formula	space group	functional	Bader volume averaged over Sc sites [Å3]	Bader volume averaged over Zn sites [Å3]	Bader volume averaged over Ga sites [Å3]
orthorhombic Ga4Sc2Zn3	Cmce	r2SCAN	12.6	16.1	19.3